How well do first-principles methods describe HgGa2Te4 (I-4)?

Lattice constant c: calculated: PBE 12.02 Å | measured: 12.037 Å (tetragonal defect chalcopyrite type); 12.01 Å (tetragonal defect chalcopyrite type)
Lattice constant a: calculated: PBE 6.262 Å | measured: 6.025 Å (tetragonal defect chalcopyrite type); 6.005 Å (tetragonal defect chalcopyrite type)
Density: calculated: PBE 5.989 g/cm³ | measured: 6.42 g/cm³ (direct experimental density, not x-ray); 6.481 g/cm³ (tetragonal defect chalcopyrite type, X-ray density)